formula; space group; case; functional; remark; result
Cd3Dy; Fm-3m, no. 225; -; MACE-MPA-0 (machine-learned potential); not the ground state; "shear modulus (Hill average) 29.08 GPa; Young's modulus (Hill average) 75.03 GPa; elastic constant C11 84.15 GPa; elastic constant C12 47.33 GPa; elastic constant C44 39.51 GPa; Poisson's ratio (Hill average) 0.290"
Nb10Sn7; P-31m; on the lattice of Nb10Pb7; HSE06; -; computed band gap 0.00 eV